Formula & Space group & Method & K$_0$ [GPa] \\
\hline
ScCuSnS$_3$ & Cmc2$_1$, No. 36 & GGA-PBEsol & 39 \\
ZrHf$_2$S$_2$Se$_4$ & P-3m1, No. 164 & rVV10 & 37 \\
KCaI$_2$Br & P1, No. 1 & GGA-PBEsol & 14 \\
Hg$_5$Se$_4$Te & R3m, No. 160 & GGA-PBEsol & 49 \\